First-principles data

We ran r²SCAN+rVV10 on the reaction SiH4(g) → SiH3* + H* (dissociative adsorption) at two top atoms that surface each other across a trough (bare Si and bare Si) on H/Si(110) surface, H-covered everywhere but the reaction site (1.25 nm² cell) and found that its Si-Si bond length of the newly formed bond in the product is 2.36 angstrom and its r(H-Si), bond formed, in the product geometry is 1.49 angstrom.